Calculations on monoclinic FrCr5Se8 (C2/m) with r2SCAN shifted to the HSE06 gap yield a zero-frequency electronic refractive index of 3.30, a high-frequency dielectric constant of 10.9, a 589 nm refractive index of 3.25, a long-wavelength Δn of 0.190, an optical birefringence at 589 nm of 0.579 and an absorption threshold for vertical transitions at α = 1 μm⁻¹ of 1.23 eV.

With r2SCAN+rVV10, we obtain for orthorhombic Ac4CoCl5 (Immm) a volume per atom of 31.3 Å^3/atom.